- V4GaGe [No. 123], (001) in-plane biaxial strain of +2%, no out-of-plane cell relaxation: HSE06 (remark: without LO-TO splitting) highest Γ-point phonon frequency 345 cm-1
- In3As2S [No. 164]: PBEsol cell volume per atom 22.1 Å^3/atom
- cesium strontium iodide [No. 63]: r²SCAN ΔEf -2.06 eV/atom
- Mn2RhB2 [No. 65], [010]–[001] shear strain: +4.5%: HSE06 net magnetic moment μ 1.57 μB per atom